First-principles data

TaWAs2 in Amm2 by r2SCAN → DOS near E_F (about ±0.4 eV) 0.533 states/eV per atom, ΔH_mix relative to WAs (Cmcm) and TaAs (Cmcm) 7.559 meV atom⁻¹
tetragonal RuAl2 in I4/mmm, Co_Al center, 1 in 32 by r2SCAN → substitution energy E_sub 1.74 eV
cubic Mg3CdIr4Rh4Al4 in P-43m by r2SCAN → ΔH_mix relative to MgIrRhAl (F-43m) and CdIrRhAl (F-43m) 1.810 meV atom⁻¹
Pd12CuIn3 in P4/mmm, Cd substituting for In (site 1 of 2), 1 in 6 by r²SCAN-L → DOS near E_F (about ±0.4 eV) 0.815 states/eV per atom
hexagonal Nb4AlSiC2 in P-6m2, As_Si center, 1 in 4 by r²SCAN+SOC → substitution energy E_sub -0.32 eV
HfZr5In4 in P4/mmm by PBEsol → ΔE_f -0.32 eV atom⁻¹
monoclinic MgNiP2O7 in C2, N_O center (site 1 of 4), 1 in 21 by PBEsol (remark: doubtful: the moment doesn't fit the electron count, so bands are partly filled on this k-mesh) → net μ_spin per cell 6.85 μB, largest local spin magnetic moment μ_spin 1.698 μB
monoclinic Sc2Ni6Si in C2/m by SevenNet-l3i5 (machine-learned potential) → cell volume per atom 13.1 Å^3/atom
tetragonal CrIr4 in I4/m, (001)-oriented surface, 3.8 Å film by PBEsol → work function Φ 5.44 eV
monoclinic Hf2Zr3S7Se3 in Cm by HSE06+D3 → computed band-gap energy 1.41 eV
tetragonal Mg4PtCu in I422, (100)-oriented surface, 6.4 Å film by HSE06 → computed band-gap energy 0.00 eV
rhombohedral LaYPS in R3m by MACE-MPA-0 (machine-learned potential) → G_VRH 47.69 GPa, Hill Young's modulus E_H 119.3 GPa, C11 142.6 GPa, C12 42.35 GPa, C13 56.80 GPa, C33 120.6 GPa